First-principles data

With r2SCAN, we obtain for InRh₂Ca₈ (C2) a Drude plasma frequency of 2.21 eV, a r.m.s. Fermi speed of 2.97 ×10⁵ m/s, a product of resistivity and mean free path of 32.4 ×10⁻¹⁶ Ω m², a minimum plasma frequency of 1.80 eV, a largest principal value of ωp of 2.60 eV and a ρλ product along the best axis of 25.5 ×10⁻¹⁶ Ω m². Calculations on Mn₅Mo₂WB₂ (P4/mbm) with r2SCAN yield a Drude plasma frequency of 2.58 eV, a r.m.s. Fermi speed of 2.19 ×10⁵ m/s, a product of resistivity and mean free path of 17.5 ×10⁻¹⁶ Ω m², a minimum plasma frequency of 1.97 eV, a largest principal value of ωp of 3.49 eV and a ρλ product along the best axis of 10.1 ×10⁻¹⁶ Ω m². With r2SCAN, we obtain for Zn₂Th (P6/mmm) a Drude plasma frequency of 4.60 eV, a r.m.s. Fermi speed of 3.96 ×10⁵ m/s, a product of resistivity and mean free path of 9.82 ×10⁻¹⁶ Ω m², a minimum plasma frequency of 4.31 eV, a largest principal value of ωp of 5.12 eV and a ρλ product along the best axis of 7.82 ×10⁻¹⁶ Ω m². With r2SCAN, we obtain for Bi₂AlHf₄ (I4/mcm) a Drude plasma frequency of 2.45 eV, a r.m.s. Fermi speed of 2.85 ×10⁵ m/s, a product of resistivity and mean free path of 26.0 ×10⁻¹⁶ Ω m², a minimum plasma frequency of 2.27 eV, a largest principal value of ωp of 2.78 eV and a ρλ product along the best axis of 20.4 ×10⁻¹⁶ Ω m². With r2SCAN, we obtain for Ru₄Ti₃Sc (Pmmm) a Drude plasma frequency of 4.91 eV, a r.m.s. Fermi speed of 7.36 ×10⁵ m/s, a product of resistivity and mean free path of 15.8 ×10⁻¹⁶ Ω m², a minimum plasma frequency of 4.26 eV, a largest principal value of ωp of 5.28 eV and a ρλ product along the best axis of 13.4 ×10⁻¹⁶ Ω m². Calculations on ZrVCo (Amm2) with r2SCAN yield a Drude plasma frequency of 1.40 eV, a r.m.s. Fermi speed of 1.22 ×10⁵ m/s, a product of resistivity and mean free path of 34.3 ×10⁻¹⁶ Ω m², a minimum plasma frequency of 1.21 eV, a largest principal value of ωp of 1.62 eV and a ρλ product along the best axis of 28.0 ×10⁻¹⁶ Ω m². Calculations on AuRb₅O (C2/c) with r2SCAN yield a Drude plasma frequency of 1.34 eV, a r.m.s. Fermi speed of 2.96 ×10⁵ m/s, a product of resistivity and mean free path of 85.5 ×10⁻¹⁶ Ω m², a minimum plasma frequency of 1.15 eV, a largest principal value of ωp of 1.47 eV and a ρλ product along the best axis of 73.7 ×10⁻¹⁶ Ω m². Calculations on MnNi5 (Cmmm) with r2SCAN yield a Drude plasma frequency of 5.39 eV, a r.m.s. Fermi speed of 4.43 ×10⁵ m/s, a product of resistivity and mean free path of 9.65 ×10⁻¹⁶ Ω m², a minimum plasma frequency of 5.20 eV, a largest principal value of ωp of 5.67 eV and a ρλ product along the best axis of 8.81 ×10⁻¹⁶ Ω m². Calculations on Ba₈As₅O (I4̄) with r2SCAN+rVV10 yield a Drude plasma frequency of 1.24 eV, a r.m.s. Fermi speed of 1.62 ×10⁵ m/s, a product of resistivity and mean free path of 57.4 ×10⁻¹⁶ Ω m², a minimum plasma frequency of 0.92 eV, a largest principal value of ωp of 1.37 eV and a ρλ product along the best axis of 48.9 ×10⁻¹⁶ Ω m². With r2SCAN, we obtain for VPdPt2 (I4/mmm) a Drude plasma frequency of 4.61 eV, a r.m.s. Fermi speed of 4.27 ×10⁵ m/s, a product of resistivity and mean free path of 10.5 ×10⁻¹⁶ Ω m², a minimum plasma frequency of 3.41 eV, a largest principal value of ωp of 5.10 eV and a ρλ product along the best axis of 8.49 ×10⁻¹⁶ Ω m². Calculations on Pu₂LiCl₈ (C2/m) with r2SCAN+rVV10 yield a Drude plasma frequency of 0.54 eV, a r.m.s. Fermi speed of 0.75 ×10⁵ m/s, a product of resistivity and mean free path of 133 ×10⁻¹⁶ Ω m², a minimum plasma frequency of 0.06 eV, a largest principal value of ωp of 0.93 eV and a ρλ product along the best axis of 45.5 ×10⁻¹⁶ Ω m². Calculations on Yb2O2Se (P-3m1) with r2SCAN yield a Drude plasma frequency of 1.67 eV, a r.m.s. Fermi speed of 1.30 ×10⁵ m/s, a product of resistivity and mean free path of 35.2 ×10⁻¹⁶ Ω m², a minimum plasma frequency of 0.82 eV, a largest principal value of ωp of 1.96 eV and a ρλ product along the best axis of 30.0 ×10⁻¹⁶ Ω m². Calculations on Cu₆La₂Ba (P6/mmm) with r2SCAN yield a Drude plasma frequency of 4.55 eV, a r.m.s. Fermi speed of 5.49 ×10⁵ m/s, a product of resistivity and mean free path of 13.7 ×10⁻¹⁶ Ω m², a minimum plasma frequency of 3.59 eV, a largest principal value of ωp of 4.96 eV and a ρλ product along the best axis of 12.0 ×10⁻¹⁶ Ω m². Calculations on RuSrSi₂ (P2₁/m) with r2SCAN yield a Drude plasma frequency of 3.67 eV, a r.m.s. Fermi speed of 5.12 ×10⁵ m/s, a product of resistivity and mean free path of 19.5 ×10⁻¹⁶ Ω m², a minimum plasma frequency of 2.68 eV, a largest principal value of ωp of 4.29 eV and a ρλ product along the best axis of 14.9 ×10⁻¹⁶ Ω m². Calculations on Y4ZrP5 (I4/mmm) with r2SCAN yield a Drude plasma frequency of 3.23 eV, a r.m.s. Fermi speed of 6.81 ×10⁵ m/s, a product of resistivity and mean free path of 32.9 ×10⁻¹⁶ Ω m², a minimum plasma frequency of 2.49 eV, a largest principal value of ωp of 3.55 eV and a ρλ product along the best axis of 28.2 ×10⁻¹⁶ Ω m². Calculations on Cu3Al (P4/mmm) with r2SCAN yield a Drude plasma frequency of 8.95 eV, a r.m.s. Fermi speed of 11.4 ×10⁵ m/s, a product of resistivity and mean free path of 7.10 ×10⁻¹⁶ Ω m², a minimum plasma frequency of 8.81 eV, a largest principal value of ωp of 9.02 eV and a ρλ product along the best axis of 7.01 ×10⁻¹⁶ Ω m². With r2SCAN, we obtain for BiCuPd₁₄ (Amm2) a Drude plasma frequency of 3.16 eV, a r.m.s. Fermi speed of 2.26 ×10⁵ m/s, a product of resistivity and mean free path of 13.4 ×10⁻¹⁶ Ω m², a minimum plasma frequency of 2.44 eV, a largest principal value of ωp of 3.57 eV and a ρλ product along the best axis of 10.8 ×10⁻¹⁶ Ω m². Calculations on ZrCuRbTe₂S (Cmcm) with r2SCAN+rVV10 yield a Drude plasma frequency of 0.34 eV, a r.m.s. Fermi speed of 2.82 ×10⁵ m/s, a minimum plasma frequency of 0.10 eV, a largest principal value of ωp of 0.57 eV and a ρλ product along the best axis of 518 ×10⁻¹⁶ Ω m². Calculations on Pd₅Ba₂B₄ (C2/m) with r2SCAN yield a Drude plasma frequency of 2.96 eV, a r.m.s. Fermi speed of 4.24 ×10⁵ m/s, a product of resistivity and mean free path of 26.7 ×10⁻¹⁶ Ω m², a minimum plasma frequency of 1.39 eV, a largest principal value of ωp of 3.98 eV and a ρλ product along the best axis of 16.3 ×10⁻¹⁶ Ω m². With r2SCAN, we obtain for Cu₂NiP (R3m) a Drude plasma frequency of 5.25 eV, a r.m.s. Fermi speed of 5.36 ×10⁵ m/s, a product of resistivity and mean free path of 10.7 ×10⁻¹⁶ Ω m², a minimum plasma frequency of 2.85 eV, a largest principal value of ωp of 6.10 eV and a ρλ product along the best axis of 8.18 ×10⁻¹⁶ Ω m². With r2SCAN, we obtain for AgRhSr₂ (Amm2) a Drude plasma frequency of 1.42 eV, a r.m.s. Fermi speed of 3.00 ×10⁵ m/s, a product of resistivity and mean free path of 84.4 ×10⁻¹⁶ Ω m², a minimum plasma frequency of 1.42 eV, a largest principal value of ωp of 1.43 eV and a ρλ product along the best axis of 69.7 ×10⁻¹⁶ Ω m². With r2SCAN, we obtain for Al₂Co₉V (P4/mmm) a Drude plasma frequency of 3.30 eV, a r.m.s. Fermi speed of 2.62 ×10⁵ m/s, a product of resistivity and mean free path of 14.4 ×10⁻¹⁶ Ω m², a minimum plasma frequency of 2.26 eV, a largest principal value of ωp of 3.71 eV and a ρλ product along the best axis of 11.6 ×10⁻¹⁶ Ω m². Calculations on AuPd₃Ca₂Si₄ (P4̄m2) with r2SCAN yield a Drude plasma frequency of 4.86 eV, a r.m.s. Fermi speed of 5.98 ×10⁵ m/s, a product of resistivity and mean free path of 13.3 ×10⁻¹⁶ Ω m², a minimum plasma frequency of 4.74 eV, a largest principal value of ωp of 4.91 eV and a ρλ product along the best axis of 12.6 ×10⁻¹⁶ Ω m². Calculations on BiPdCa (F4̄3m) with r2SCAN+rVV10 yield a Drude plasma frequency of 4.66 eV, a r.m.s. Fermi speed of 5.40 ×10⁵ m/s and a product of resistivity and mean free path of 13.3 ×10⁻¹⁶ Ω m².